Computed values

bcc Hf was studied in r2SCAN meta-GGA, where its ε_2^inter(3 eV) equals 8.2 and its ε_2^inter(5 eV) equals 8.6.
Within r2SCAN meta-GGA, CaYPd5Ge2 (P4/mmm) is found to have an ε_2^inter(0.5 eV) of 55, an ε_2^inter(0.75 eV) of 36, an ε_2^inter(1 eV) of 27, an ε_2^inter(1.25 eV) of 31, an ε_2^inter(1.5 eV) of 28 and an ε_2^inter(2 eV) of 14.
Ba2RhAuGa (P4/nmm) was studied in r2SCAN meta-GGA, where its ε_2^inter(3 eV) equals 4.9 and its ε_2^inter(5 eV) equals 5.7.
Zr3Pd2PtGa3 (P-6) was studied in r2SCAN meta-GGA, where its ε_2^inter(0.5 eV) equals 31, its ε_2^inter(0.75 eV) equals 32, its ε_2^inter(1 eV) equals 29, its ε_2^inter(1.25 eV) equals 29, its ε_2^inter(1.5 eV) equals 26 and its ε_2^inter(2 eV) equals 28.
Sc5Cu4Zn (P4/mmm) was studied in r2SCAN meta-GGA, where its ε_2^inter(0.5 eV) equals 76, its ε_2^inter(0.75 eV) equals 27, its ε_2^inter(1 eV) equals 11, its ε_2^inter(1.25 eV) equals 8.9, its ε_2^inter(1.5 eV) equals 8.2 and its ε_2^inter(2 eV) equals 8.1.
TmAgSn (P63mc) was studied in r2SCAN meta-GGA, where its ε_2^inter(0.5 eV) equals 4.8, its ε_2^inter(0.75 eV) equals 3.6, its ε_2^inter(1 eV) equals 20, its ε_2^inter(1.25 eV) equals 15, its ε_2^inter(1.5 eV) equals 13 and its ε_2^inter(2 eV) equals 34.
Within r2SCAN meta-GGA, MnN (F-43m) is found to have an ε_2^inter(0.5 eV) of 17, an ε_2^inter(0.75 eV) of 31, an ε_2^inter(1 eV) of 29, an ε_2^inter(1.25 eV) of 18, an ε_2^inter(1.5 eV) of 12 and an ε_2^inter(2 eV) of 14.
Within r2SCAN meta-GGA, ScPtGaGe (Amm2) is found to have an ε_2^inter(0.5 eV) of 38, an ε_2^inter(0.75 eV) of 27, an ε_2^inter(1 eV) of 25, an ε_2^inter(1.25 eV) of 31, an ε_2^inter(1.5 eV) of 29 and an ε_2^inter(2 eV) of 23.
Ca2Pt4AlGe3 (P-4m2) was studied in r2SCAN meta-GGA, where its ε_2^inter(0.5 eV) equals 85, its ε_2^inter(0.75 eV) equals 61, its ε_2^inter(1 eV) equals 34, its ε_2^inter(1.25 eV) equals 23, its ε_2^inter(1.5 eV) equals 18 and its ε_2^inter(2 eV) equals 12.
Within r2SCAN meta-GGA, V3Fe5 (Im-3m) is found to have an ε_2^inter(3 eV) of 27 and an ε_2^inter(5 eV) of 7.4.
Within r2SCAN meta-GGA, EuO (Fm-3m) is found to have an ε_2^inter(3 eV) of 2.4 and an ε_2^inter(5 eV) of 1.8.
Within r2SCAN meta-GGA, Zr2Cu3 (P4/nmm) is found to have an ε_2^inter(0.5 eV) of 41, an ε_2^inter(0.75 eV) of 28, an ε_2^inter(1 eV) of 30, an ε_2^inter(1.25 eV) of 28, an ε_2^inter(1.5 eV) of 27 and an ε_2^inter(2 eV) of 24.
Within r2SCAN meta-GGA, AgZn5Al6 (Cmmm) is found to have an ε_2^inter(3 eV) of 11 and an ε_2^inter(5 eV) of 1.6.
RuCuAl2 (Cmme) was studied in r2SCAN meta-GGA, where its ε_2^inter(3 eV) equals 14 and its ε_2^inter(5 eV) equals 13.
LaHfN2 (R-3m) was studied in r2SCAN meta-GGA, where its ε_2^inter(3 eV) equals 2.7 and its ε_2^inter(5 eV) equals 6.1.
Within r2SCAN meta-GGA, Pd6BiSe (R-3m) is found to have an ε_2^inter(0.5 eV) of 77, an ε_2^inter(0.75 eV) of 48, an ε_2^inter(1 eV) of 40, an ε_2^inter(1.25 eV) of 25, an ε_2^inter(1.5 eV) of 20 and an ε_2^inter(2 eV) of 20.
Mg2NiRhGe2 (Ibam) was studied in r2SCAN meta-GGA, where its ε_2^inter(3 eV) equals 8.6 and its ε_2^inter(5 eV) equals 7.9.
Ca3Ni3In (Cmcm) was studied in r2SCAN meta-GGA, where its ε_2^inter(0.5 eV) equals 71, its ε_2^inter(0.75 eV) equals 40, its ε_2^inter(1 eV) equals 25, its ε_2^inter(1.25 eV) equals 22, its ε_2^inter(1.5 eV) equals 20 and its ε_2^inter(2 eV) equals 14.
Within r2SCAN meta-GGA, CaNiCuSi2 (I-4m2) is found to have an ε_2^inter(3 eV) of 12 and an ε_2^inter(5 eV) of 6.9.
L12 Fe3Al was studied in r2SCAN meta-GGA, where its ε_2^inter(3 eV) equals 14 and its ε_2^inter(5 eV) equals 5.6.
Nd2MgCu2 (P4/mbm) was studied in r2SCAN meta-GGA, where its ε_2^inter(3 eV) equals 11 and its ε_2^inter(5 eV) equals 5.8.
Y2AgZn3Al4 (P-4m2) was studied in r2SCAN meta-GGA, where its ε_2^inter(0.5 eV) equals 45, its ε_2^inter(0.75 eV) equals 29, its ε_2^inter(1 eV) equals 27, its ε_2^inter(1.25 eV) equals 21, its ε_2^inter(1.5 eV) equals 25 and its ε_2^inter(2 eV) equals 22.
γ-Nb4N3 (I4/mmm) was studied in r2SCAN meta-GGA, where its ε_2^inter(3 eV) equals 13 and its ε_2^inter(5 eV) equals 7.4.
Within r2SCAN+rVV10, La2NiSb2 (P63/mmc) is found to have an ε_2^inter(3 eV) of 10 and an ε_2^inter(5 eV) of 9.8.
Within r2SCAN meta-GGA, MgZr2Zn2 (Cmmm) is found to have an ε_2^inter(0.5 eV) of 34, an ε_2^inter(0.75 eV) of 20, an ε_2^inter(1 eV) of 27, an ε_2^inter(1.25 eV) of 36, an ε_2^inter(1.5 eV) of 29 and an ε_2^inter(2 eV) of 23.
Mg14ZrCu (P-6m2) was studied in r2SCAN meta-GGA, where its ε_2^inter(3 eV) equals 8.0 and its ε_2^inter(5 eV) equals 1.5.
Ba2Ni2Zn (Immm) was studied in r2SCAN meta-GGA, where its ε_2^inter(3 eV) equals 11 and its ε_2^inter(5 eV) equals 3.9.
Within r2SCAN meta-GGA, ZrGa3 (I4/mmm) is found to have an ε_2^inter(0.5 eV) of 19, an ε_2^inter(0.75 eV) of 14, an ε_2^inter(1 eV) of 14, an ε_2^inter(1.25 eV) of 15, an ε_2^inter(1.5 eV) of 20 and an ε_2^inter(2 eV) of 23.
Y2RhCuAl4 (Amm2) was studied in r2SCAN meta-GGA, where its ε_2^inter(0.5 eV) equals 46, its ε_2^inter(0.75 eV) equals 32, its ε_2^inter(1 eV) equals 23, its ε_2^inter(1.25 eV) equals 30, its ε_2^inter(1.5 eV) equals 28 and its ε_2^inter(2 eV) equals 19.
Ca2PtB10 (Pbam) was studied in r2SCAN meta-GGA, where its ε_2^inter(3 eV) equals 10 and its ε_2^inter(5 eV) equals 5.8.
Ba2AgZn2 (Amm2) was studied in r2SCAN meta-GGA, where its ε_2^inter(0.5 eV) equals 57, its ε_2^inter(0.75 eV) equals 46, its ε_2^inter(1 eV) equals 34, its ε_2^inter(1.25 eV) equals 24, its ε_2^inter(1.5 eV) equals 16 and its ε_2^inter(2 eV) equals 13.
Within r2SCAN meta-GGA, BaCu4As3 (P4/mmm) is found to have an ε_2^inter(0.5 eV) of 43, an ε_2^inter(0.75 eV) of 16, an ε_2^inter(1 eV) of 14, an ε_2^inter(1.25 eV) of 21, an ε_2^inter(1.5 eV) of 14 and an ε_2^inter(2 eV) of 6.2.